Simulation summary

[r2SCAN] Ba2ZnSi3 in Fmmm: average net Bader charge per Ba atom = 1.17 e, average net Bader charge per Zn atom = -0.20 e, average net Bader charge per Si atom = -0.71 e
[r2SCAN] V4C2SbAs in P-6m2: average net Bader charge per V atom = 1.30 e, average net Bader charge per C atom = -1.81 e, average net Bader charge per Sb atom = -0.65 e, average net Bader charge per As atom = -0.95 e
[r2SCAN] RaB4S7 in Pmn21: average net Bader charge per Ra atom = 1.58 e, average net Bader charge per B atom = 1.60 e, average net Bader charge per S atom = -1.14 e
[r2SCAN+rVV10] C4H12B10O4 in P-1: average net Bader charge per C atom = -0.03 e, average net Bader charge per H atom = -0.37 e, average net Bader charge per B atom = 0.95 e, average net Bader charge per O atom = -1.23 e
[r2SCAN] La2Au in C2/m: average net Bader charge per La atom = 0.80 e, average net Bader charge per Au atom = -1.60 e
[r2SCAN] Ba5Au4 in P21/c: average net Bader charge per Ba atom = 1.14 e, average net Bader charge per Au atom = -1.43 e
[r2SCAN] La3Ag9Au2 in Immm: average net Bader charge per La atom = 1.60 e, average net Bader charge per Ag atom = -0.37 e, average net Bader charge per Au atom = -0.75 e
[r2SCAN] Sr2Bi2Ti2OF2 in I4/mmm: average net Bader charge per Sr atom = 1.58 e, average net Bader charge per Bi atom = -1.39 e, average net Bader charge per Ti atom = 1.40 e, average net Bader charge per O atom = -1.41 e, average net Bader charge per F atom = -0.88 e
[r2SCAN] LaMg3Rh8 in R3m: average net Bader charge per La atom = 1.45 e, average net Bader charge per Mg atom = 1.61 e, average net Bader charge per Rh atom = -0.79 e
[r2SCAN+rVV10] C12H14N2NiO8 in P-1: average net Bader charge per N atom = -1.31 e, average net Bader charge per H atom = 0.42 e, average net Bader charge per Ni atom = 1.34 e, average net Bader charge per C atom = 0.46 e, average net Bader charge per O atom = -1.26 e
[r2SCAN+rVV10] Na2Cu2NpTe4 in P-1: average net Bader charge per Na atom = 0.86 e, average net Bader charge per Cu atom = 0.18 e, average net Bader charge per Np atom = 1.65 e, average net Bader charge per Te atom = -0.93 e
[r2SCAN] wurtzstannite Cu2ZnSnS4: average net Bader charge per Cu atom = 0.54 e, average net Bader charge per Zn atom = 0.95 e, average net Bader charge per Sn atom = 1.53 e, average net Bader charge per S atom = -0.89 e
[r2SCAN] Ag2SnV3S6 in P-62m: average net Bader charge per Ag atom = 0.17 e, average net Bader charge per Sn atom = 0.55 e, average net Bader charge per V atom = 1.43 e, average net Bader charge per S atom = -0.87 e
[r2SCAN+rVV10] Tl2MnSiS4 in C2/c: average net Bader charge per Tl atom = 0.64 e, average net Bader charge per Mn atom = 1.19 e, average net Bader charge per Si atom = 2.68 e, average net Bader charge per S atom = -1.29 e
[r2SCAN+rVV10] Ba2AtBr3 in P-4m2: average net Bader charge per Ba atom = 1.56 e, average net Bader charge per At atom = -0.69 e, average net Bader charge per Br atom = -0.81 e
[r2SCAN] Pd2RhS2 in Ibam: average net Bader charge per Pd atom = 0.23 e, average net Bader charge per Rh atom = 0.27 e, average net Bader charge per S atom = -0.36 e